Computed values

Crystal	Symmetry	Method	Remark	Elastic Debye temperature θ_D [K]
Nb2Sc2O7	C2/m, No. 12	HSE06	-	507.5
Ge2Sn4SiC	Amm2, No. 38	PET-MAD-S 1.6 (machine-learned potential)	-	251.1
LaAgPt2In2	Cccm	GGA-PBEsol	-	241.7
Ag2SiS3	Cmc21, No. 36	MACE-MPA-0 (machine-learned potential)	-	211.2
AlZr2Mg	P4/mmm, No. 123	LDA	-	369.0
TiSi5C6	R3, No. 146	GGA-PBEsol	-	926.9
ScInAl2N4	R-3m	SOGGA	-	794.9
Al2TaNbO8	Immm	MACE-MPA-0+D3(BJ) (machine-learned potential)	-	647.4
BaHOAt	C2/m, No. 12	GGA-PBEsol	-	98.61
InYSTe	R3m, No. 160	GGA-PBEsol	-	193.0
IrMoWTi	F-43m, No. 216	GGA-PBEsol	-	392.9
BaCa3SbTe2Cl	Immm	PET-MAD-S 1.6 (machine-learned potential)	-	226.3
GaB3Sb2As2	Cm, No. 8	PET-OMAD-S (machine-learned potential)	-	418.5
PdCaO3	Cmcm, No. 63	r²SCAN	-	561.6
AlGaInN3	Cm, No. 8	PET-OMAD-S+D3(BJ) (machine-learned potential)	-	541.1
TlRbCs2F4	P2/m, No. 10	HSE12s	-	168.0
AuPt3Mg4Sb4	P-43m, No. 215	GGA-PBEsol	-	246.4
RbH2PO3S	Cm, No. 8	GGA-PBEsol	-	306.4
RbLiTeBr6	P312	PBEsol+D3	doubtful: it relaxed to a cell whose proportions differ from the given one's by over 8%	106.3
LiZnH3	R-3c	MACE-MPA-0 (machine-learned potential)	-	424.8
ZnY2GeN4	I-4, No. 82	LDA	-	355.3
Al2ZrSi	I4/mmm, No. 139	GGA-PBEsol	-	556.9
Pb3CdS4	Pm-3m, No. 221	MACE-MPA-0 (machine-learned potential)	-	210.7
Sc3RbK2Se6	Cm, No. 8	GGA-PBEsol	-	277.8